When a rearranged F-bearing amorphous HfO2 surface at an adsorbed HF coverage of 5.0 nm⁻² (surface area of 1.20 nm² per cell) is calculated with r2SCAN+rVV10 (remark: a rebuilt layer, which a real surface needn't reach; from a provisional projection; one patch of a glass that a learned potential made), the avg. ICOHP(O–Hf) before modification (intact back bonds, lifted surface O bound to 2 added H) is -7.12 eV and the avg. intact O-Hf back-bond ICOHP (after modification, lifted surface O bonded to 2 added H) is -3.75 eV.